Computed values

Mn₁₃Fe₁₁O₃₂ (P1̄, #2) | r²SCAN+U | bulk modulus: 168 GPa
Zn8Ga15WO32 (R-3m) | DFT (PBEsol) | bulk modulus: 178 GPa
Ir2Pd (P-3m1) | DFT (r2SCAN) | bulk modulus: 303 GPa
Li3Rh2Ga (P-3m1) | DFT (r2SCAN) | bulk modulus: 71 GPa